Simulation summary

At the PBEsol level, the (111) surface of YSn2 (Cmcm) shows an electron work function of 3.96 eV.
According to r2SCAN, the (111) surface of LaIr2 (Fd-3m) has an electron work function of 2.83 eV.